Simulation summary

Within DFT (PBEsol), stannite Cu2HgSnS4 (+2% strain along the [110] axis, no transverse cell relaxation) (remark: without LO-TO splitting) is found to have a highest-frequency Γ mode without LO–TO splitting of 328 cm^-1.